DFT results

crystal; space group; theory; result
calcium metagermanate (CaGeO₃); P-1, triclinic; r2SCAN; distance to the next valence band 0.00 eV
Ca4Cu3Ge; Pmm2; r2SCAN; "elastic constant (C11) 94.8 GPa; elastic constant (C12) 17.4 GPa; elastic constant (C13) 28.6 GPa; elastic constant (C22) 68.6 GPa; elastic constant (C23) 32.2 GPa; elastic constant (C33) 62.4 GPa"
CaAg₆Ga₆; Immm, orthorhombic; r2SCAN; "mean Bader charge (Ca) 1.41 e; mean Bader charge (Ag) -0.24 e; mean Bader charge (Ga) 0.00 e"
C₁₈H₁₄CuN₈O₈S₂; P-1, triclinic; r2SCAN+rVV10; Curie Weiss temperature -0.77 K